beta-MoSi2 (P6222, #180) by r2SCAN+rVV10 => calculated band gap 0.2 eV
CrFeCoSi (F-43m), (110) surface, 8.0 Å film by PET-OMat-S (machine-learned potential) => surface energy 2.1 J/m2
Bi2Sb2S3Te3 (Cm) by PET-OMat-S+D3(BJ) (machine-learned potential) => lowest optical phonon at the zone centre (negative if imaginary) 37.30 cm⁻¹
NiIBr (R3m, #160) by rev-vdW-DF2 => magnetic moment 0.7 μB/atom